Simulation summary

gold, (111)-plane biaxial strain: +0.75% by MVS => power reflection coefficient at 589 nm 92.87 %, refractive index at 589 nm 0.211, imaginary part of the refractive index at 589 nm 3.225, refractive index at 193 nm 1.362, imaginary part of the refractive index at 193 nm 1.204; vs expt.: unstrained Au (Fm-3m): refractive index 0.19 (at 650 nm, bulk metal)
TaAs2 in C2/m, +0.75% shear strain between [010] and [001] by r2SCAN => power reflection coefficient at 589 nm 47.11 %, refractive index at 589 nm 4.682, imaginary part of the refractive index at 589 nm 1.768, refractive index at 193 nm 1.794, imaginary part of the refractive index at 193 nm 2.834
RhSeSO8 in No. 8 by rev-vdW-DF2 => power reflection coefficient at 589 nm 15.15 %, refractive index at 589 nm 2.245, imaginary part of the refractive index at 589 nm 0.231, refractive index at 193 nm 1.455, imaginary part of the refractive index at 193 nm 0.724
indium antimonide in No. 63, pressure: 4 GPa by BEEF-vdW => power reflection coefficient at 589 nm 75.46 %, refractive index at 589 nm 3.188, imaginary part of the refractive index at 589 nm 5.867, refractive index at 193 nm 0.588, imaginary part of the refractive index at 193 nm 2.207; vs expt.: InSb (F-43m) at ambient pressure: refractive index 4.2 (at 7300 nm)
CaRhO in No. 131 by PBEsol (remark: doubtful) => power reflection coefficient at 589 nm 54.17 %, refractive index at 589 nm 1.709, imaginary part of the refractive index at 589 nm 2.752
ZnSe in I4/mmm by rev-vdW-DF2 => power reflection coefficient at 589 nm 34.78 %, refractive index at 589 nm 3.729, imaginary part of the refractive index at 589 nm 0.712, refractive index at 193 nm 1.490, imaginary part of the refractive index at 193 nm 1.919; vs expt.: ZnSe (cubic, F-43m): refractive index 2.6 (single crystal, at 633 nm)
ordered NaGaGe0.5Sn0.5 in No. 187 by PBEsol => power reflection coefficient at 589 nm 68.50 %, refractive index at 589 nm 2.818, imaginary part of the refractive index at 589 nm 4.605, refractive index at 193 nm 0.509, imaginary part of the refractive index at 193 nm 1.973
PbZnSbF in No. 129 by r2SCAN => power reflection coefficient at 589 nm 46.07 %, refractive index at 589 nm 4.773, imaginary part of the refractive index at 589 nm 1.439, refractive index at 193 nm 0.905, imaginary part of the refractive index at 193 nm 1.791
Ca3IrO6 in No. 225 by PBEsol (remark: doubtful) => power reflection coefficient at 589 nm 30.52 %, refractive index at 589 nm 2.271, imaginary part of the refractive index at 589 nm 1.541, refractive index at 193 nm 2.563, imaginary part of the refractive index at 193 nm 1.889
Cs3H2F in No. 63 by HSE06 => power reflection coefficient at 589 nm 6.034 %, refractive index at 589 nm 1.651, imaginary part of the refractive index at 589 nm 0.000, refractive index at 193 nm 1.645, imaginary part of the refractive index at 193 nm 0.570
NbSi7C8 in No. 156 by revTPSS => power reflection coefficient at 589 nm 30.67 %, refractive index at 589 nm 3.441, imaginary part of the refractive index at 589 nm 0.364, refractive index at 193 nm 3.488, imaginary part of the refractive index at 193 nm 1.754
ordered TiS0.5Se1.25Te0.25 in No. 156 by optPBE-vdW => power reflection coefficient at 589 nm 31.64 %, refractive index at 589 nm 2.508, imaginary part of the refractive index at 589 nm 1.539, refractive index at 193 nm 1.039, imaginary part of the refractive index at 193 nm 1.131
YAu4Mg2 in No. 139 by PBEsol => power reflection coefficient at 589 nm 58.29 %, refractive index at 589 nm 2.796, imaginary part of the refractive index at 589 nm 3.522, refractive index at 193 nm 0.994, imaginary part of the refractive index at 193 nm 1.802
LaPt4In in No. 65 by r2SCAN+rVV10 => power reflection coefficient at 589 nm 60.15 %, refractive index at 589 nm 2.811, imaginary part of the refractive index at 589 nm 3.700, refractive index at 193 nm 1.491, imaginary part of the refractive index at 193 nm 1.532
Y3O4At in No. 123 by HSE06+BSE => power reflection coefficient at 589 nm 16.09 %, refractive index at 589 nm 2.339
SnPbSeTe in No. 129, (001)-plane biaxial strain: -0.75% by LDA => power reflection coefficient at 589 nm 65.57 %, refractive index at 193 nm 1.280, imaginary part of the refractive index at 193 nm 1.730
SrRhO3 in P63/mmc by r2SCAN => power reflection coefficient at 589 nm 16.08 %, refractive index at 589 nm 2.333, imaginary part of the refractive index at 589 nm 0.099, refractive index at 193 nm 1.427
AlB2-type niobium diboride in No. 191, +1.5% shear deformation between [11-20] and [0001] by r2SCAN => power reflection coefficient at 589 nm 70.34 %, refractive index at 589 nm 2.175, imaginary part of the refractive index at 589 nm 4.388, refractive index at 193 nm 2.411, imaginary part of the refractive index at 193 nm 1.977
Ba2BiTaO6 in No. 148, pressure: 4 GPa by G0W0+BSE => power reflection coefficient at 589 nm 17.80 %, refractive index at 589 nm 2.459
Ru4Pd4Ni in No. 139, uniaxially strained by +2% along [001] by r2SCAN => power reflection coefficient at 589 nm 77.00 %, refractive index at 589 nm 2.652, imaginary part of the refractive index at 589 nm 5.727, refractive index at 193 nm 0.755, imaginary part of the refractive index at 193 nm 2.123
Ga4Al2N5P in No. 8 by PBEsol => power reflection coefficient at 589 nm 22.39 %, refractive index at 589 nm 2.788, imaginary part of the refractive index at 589 nm 0.143, refractive index at 193 nm 2.666, imaginary part of the refractive index at 193 nm 1.986
Mg4IrPtAl2 in P-6m2 by mBEEF => power reflection coefficient at 589 nm 53.68 %, refractive index at 589 nm 3.152, imaginary part of the refractive index at 589 nm 3.159, refractive index at 193 nm 1.193, imaginary part of the refractive index at 193 nm 1.782
Hg3BiI3 in No. 6 by r2SCAN => power reflection coefficient at 589 nm 27.48 %, refractive index at 589 nm 2.995, imaginary part of the refractive index at 589 nm 0.748, refractive index at 193 nm 1.625, imaginary part of the refractive index at 193 nm 1.512
ZrHf2Al4 in No. 139 by rSCAN => power reflection coefficient at 589 nm 49.78 %, refractive index at 589 nm 3.313, imaginary part of the refractive index at 589 nm 2.790, refractive index at 193 nm 1.588, imaginary part of the refractive index at 193 nm 2.606
ordered SrCoGe0.5Si0.5 in No. 99, using the Sr2Rh2GeSi cell parameters by PBEsol => power reflection coefficient at 589 nm 35.05 %, refractive index at 589 nm 2.243, imaginary part of the refractive index at 589 nm 1.816, refractive index at 193 nm 1.821, imaginary part of the refractive index at 193 nm 1.470
AgCd2GaO4 in No. 40 by r2SCAN => power reflection coefficient at 589 nm 11.87 %, refractive index at 589 nm 1.957, imaginary part of the refractive index at 589 nm 0.372, refractive index at 193 nm 1.866, imaginary part of the refractive index at 193 nm 0.649
divanadium carbide in No. 62 by LDA => power reflection coefficient at 589 nm 57.49 %, refractive index at 589 nm 4.050, imaginary part of the refractive index at 589 nm 3.550, refractive index at 193 nm 1.595, imaginary part of the refractive index at 193 nm 2.687
CuNi2AuIn2 in No. 65, using the PdNi2AuIn2 cell parameters by PBEsol => power reflection coefficient at 589 nm 58.77 %, refractive index at 589 nm 2.265, imaginary part of the refractive index at 589 nm 3.363, refractive index at 193 nm 1.031, imaginary part of the refractive index at 193 nm 1.797
Pd2Ni in No. 164 by r2SCAN => power reflection coefficient at 589 nm 67.70 %, refractive index at 589 nm 2.570, imaginary part of the refractive index at 589 nm 4.368, refractive index at 193 nm 0.910, imaginary part of the refractive index at 193 nm 1.636
NbAg3 in No. 129, uniaxially strained by -1.5% along [001] by r2SCAN-L => power reflection coefficient at 589 nm 69.11 %, refractive index at 589 nm 2.028, imaginary part of the refractive index at 589 nm 4.134, refractive index at 193 nm 0.928, imaginary part of the refractive index at 193 nm 1.721
MoRu5 in Cmmm by r2SCAN => power reflection coefficient at 589 nm 70.98 %, refractive index at 589 nm 3.696, refractive index at 193 nm 0.750
Ru2RhNi2Ga5 in No. 166 by r2SCAN => power reflection coefficient at 589 nm 48.60 %, refractive index at 589 nm 2.672, imaginary part of the refractive index at 589 nm 2.704, refractive index at 193 nm 2.458, imaginary part of the refractive index at 193 nm 2.211